First-principles data

- orthorhombic Nb-Mo-Ru compound Nb3Mo2Ru in Cmmm: r²SCAN+SOC (remark: doubtful: it includes the strain energy of another functional's geometry) E_form -0.2 eV per atom
- Y4Al3Zn3 in Amm2: hybrid DFT (HSE06) (remark: doubtful: it includes the strain energy of another functional's geometry) E_form -0.5 eV per atom
- orthorhombic Hg2Cd3SeS4 in Imm2: DFT (r2SCAN) E_form -0.5 eV per atom
- La5P4As in Immm: DFT-PBEsol E_form -1.6 eV per atom